1. tetragonal perovskite strontium hafnium oxide, barium incorporated on the strontium sublattice (Ba_Sr), 1 in 8: GGA-PBEsol (remark: doubtful: it includes the strain energy of another functional's geometry) substitution energy 0.21 eV
2. TaNbAl6 (P4/mmm), titanium incorporated on the niobium sublattice (Ti_Nb), 1 in 4: GGA-PBEsol substitution energy 0.06 eV
3. Cd2HgSeTe2 (P3m1), Br substituting for Se, 1 in 4: MACE-MPA-0 (machine-learned potential) substitution energy -0.02 eV
4. HFeO2 (Pmn2_1), zinc incorporated on the iron sublattice (Zn_Fe), 1 in 8: GGA-PBEsol substitution energy -0.17 eV
5. MoWSe4 (P-3m1), antimony incorporated on the tungsten sublattice (Sb_W), 1 in 6: PBE+D3(BJ) substitution energy 4.15 eV
6. jacutingaite (Pt2HgSe3), gallium incorporated on the platinum sublattice (Ga_Pt) (4-fold site), 1 in 12: PET-OMAD-S (machine-learned potential) substitution energy 0.39 eV
7. ScTaC2 (R-3m), boron incorporated on the carbon sublattice (B_C), 1 in 14: GGA-PBE (remark: doubtful: it includes the strain energy of another functional's geometry) substitution energy 1.23 eV
8. PdNiSi2 (P21/m), Au substituting for Pd, 1 in 8: r2SCAN+rVV10+SOC (remark: doubtful: it includes the strain energy of another functional's geometry) substitution energy 1.35 eV
9. Ti8C5 (R-3m), nitrogen incorporated on the carbon sublattice (N_C) (site 2 of 3), 1 in 10: PET-MAD-S 1.6 (machine-learned potential) substitution energy -2.26 eV
10. Zn2SnSiO6 (R3), indium incorporated on the zinc sublattice (In_Zn) (3-fold site), 1 in 8: GGA-PBE substitution energy 1.32 eV
11. MgCd5Te6 (P3m1), Zn substituting for Cd (site 4 of 5), 1 in 15: GGA-PBE (remark: doubtful: it includes the strain energy of another functional's geometry) substitution energy 0.05 eV
12. Ba2CaMoO6 (I4/m), La substituting for Ba, 1 in 6: r2SCAN+D3(BJ) (remark: doubtful: it includes the strain energy of another functional's geometry) substitution energy -0.57 eV